Simulation summary

Formula  Space group  Case  Functional  d_NN(Cu–O) at q = -1 [Å]  Δr(Cu) from the lattice site, q = -1 [Å]  d_NN(Cu–O) at q = -2 [Å]  Δr(Cu) from the lattice site, q = -2 [Å]  d_NN(Cu–O) at q = -3 [Å]  Δr(Cu) from the lattice site, q = -3 [Å]
HfZrO4  Cmmm  Cu on Zr's site  HSE06  2.05  0.00  2.04  0.01  2.13  0.30